| Compound | Symmetry | System | Method | Result |
|---|---|---|---|---|
| W2SSe3 | P3m1 | Nb substituting for W (next to 3 S and 3 Se), 1 in 8 | PBE+D3(BJ) | computed max. energy gap near EF 0.659 eV; computed energy of the lowest unoccupied state relative to the highest occupied state 0.000 eV |
| trigonal TiNb3Mo2C3 | P3m1 | substitutional Ta impurity at the Ti site, 1 in 4 | PET-OMAD-S (machine-learned potential) | substitutional energy 0.15 eV |
| tetragonal CdZn2S3 | I-4m2 | (100) surface plane, 7.9 Å film | GGA-PBE | conduction band minimum below the vacuum level 4.01 eV |
| Cd6S5Se | P3m1 | neutral Cd vacancy (site 4 of 6), 36-atom cell | GGA-PBE | computed max. energy gap near EF 0.999 eV; computed energy of the lowest unoccupied state relative to the highest occupied state 0.000 eV |
| cubic TeS3 | Im-3m | substitutional I impurity at the Te site, 1 in 8 | AM05 | mean density of states in a window of roughly ±0.4 eV centred on EF 0.617 states/eV per atom |
| orthorhombic InAlN2 | Pmc2_1 | (010) surface plane, 5.8 Å film | GGA-PBEsol | conduction band minimum below the vacuum level 4.06 eV |
| MnP-type PdGe | Pnma | (001) surface, 12.7 Å film | GGA-PBE | WF 4.46 eV |
| zinc-blende SiC | - | (110) surface plane, 4.6 Å film, hydrogen-capped | LDA | ionization energy 5.41 eV |